DFT results

* Co2PtAl3 (P4/mmm), (101) surface, 10.7 Å film: HISS calculated VBM–CBM gap 0.00 eV
* chalcopyrite CuAlSe2: r2SCAN+D3(BJ) calculated largest energy gap near the Fermi level 1.588 eV, calculated HOMO-LUMO gap 1.588 eV [experiment: band gap 2.72 eV (298 K, direct)]
* Cd2HgZnTe4 (cadmium mercury zinc telluride) (Pmm2), I substitutional on Te (next to 2 Cd, 1 Hg and 1 Zn), 1 in 16: HSE06 calculated largest energy gap near the Fermi level 1.046 eV, calculated HOMO-LUMO gap 0.000 eV
* BaCdS2 (barium cadmium sulfide) (Pnma), (001)-oriented surface, 6.9 Å film: TASK calculated direct band gap 3.706 eV